First-principles data

[r²SCAN on r²SCAN+rVV10 geometries] a free-standing (101) film of 6 cation layers cut from anatase (I41/amd) TiO2, 2×1 cell, bare, doped with 2 In for Ti and 1 O vacancy per 39 Å² cell, dopants in the second cation layer (remark: not checked against measurements): solution energy (taking up bixbyite In2O3 and giving off rutile TiO2) = 1.372 eV per In, change on doping in the vacuum-level step (face near the dopants minus far face) = -0.49 eV